Simulation summary

When IrPdGe₄ (space group #123) is calculated with hybrid DFT (HSE06), the E_f is -0.29 eV atom⁻¹.
We ran DFT (LDA) on BaAg₂SiSe₄ (space group #23) and found that its E_f is -0.76 eV atom⁻¹.
We ran r2SCAN+D4 on Li2AgBiS4 (space group I-42m) and found that its E_f is -0.66 eV atom⁻¹.
We ran TM on Ag₃P₁₁ (space group #8) and found that its E_f is 0.04 eV atom⁻¹.
When ScRhCuSi (space group F-43m) is calculated with DFT-PBEsol, the E_f is -0.65 eV atom⁻¹.
When Rb2MgHgF6 (space group Fm-3m) is calculated with PET-MAD-S 1.6 (machine-learned potential), the E_f is -2.89 eV atom⁻¹.
When LiAgAl₂Se₄ (space group #121) is calculated with SCAN (remark: doubtful: it includes the strain energy of another functional's geometry), the E_f is -0.95 eV atom⁻¹.
When HfZr₂NbN₄ (space group #25) is calculated with r2SCAN+rVV10 (remark: doubtful: it includes the strain energy of another functional's geometry), the E_f is -1.83 eV atom⁻¹.
We ran DFT (r2SCAN) on CdIn2SiO6 (space group R-3) and found that its E_f is -1.95 eV atom⁻¹.
When WTiMo₂C₄ (space group #25) is calculated with DFT (r2SCAN), the E_f is -0.20 eV atom⁻¹.
When WTi₃C₄ (space group #25) is calculated with r2SCAN+SOC, the E_f is -0.23 eV atom⁻¹.
We ran PET-OMat-S (machine-learned potential) on NaCaClBr2 (space group Cmcm) and found that its E_f is -2.09 eV atom⁻¹.
We ran DFT-PBEsol on Co4Al3Ge (space group Pmmm) and found that its E_f is -0.51 eV atom⁻¹.
When Pb2ZnS3 (space group Cmcm) is calculated with DFT (LDA), the E_f is -0.56 eV atom⁻¹.
We ran SevenNet-0+D3(BJ) (machine-learned potential) on Sr5N2S2 (space group C2/m) and found that its E_f is -1.32 eV atom⁻¹.
When BaW₂Se₆ (space group #12) is calculated with DFT (r2SCAN), the E_f is -0.75 eV atom⁻¹.
When BeF₂ (space group #122) is calculated with hybrid DFT (HSE06), the E_f is -3.42 eV atom⁻¹. Experimentally, BeF2 (alpha) has a formation enthalpy of -1026.8 kJ/mol, or -3.5472 eV/atom.
We ran DFT (LDA) on Na₂HOCl (space group #11) (remark: doubtful: it includes the strain energy of another functional's geometry) and found that its E_f is -1.70 eV atom⁻¹.
When BaLaZn3In (space group P3m1) is calculated with hybrid DFT (HSE06), the E_f is -0.40 eV atom⁻¹.
We ran hybrid DFT (HSE06) on Mn₃Co₄Ge₂ (space group #164) (remark: doubtful) and found that its E_f is -0.23 eV atom⁻¹.
When Hg4S2SeTe (space group I-42m) is calculated with AM05 (remark: doubtful: it includes the strain energy of another functional's geometry), the E_f is -0.14 eV atom⁻¹.
When MgHf₂C (space group #160) is calculated with DFT-PBEsol, the E_f is -0.50 eV atom⁻¹.
When TaTi2Ru (space group P4/mmm) is calculated with PET-OMat-S (machine-learned potential), the E_f is -0.35 eV atom⁻¹.
When B₅As₂Sb₃ (space group #44) is calculated with GAM, the E_f is 0.37 eV atom⁻¹.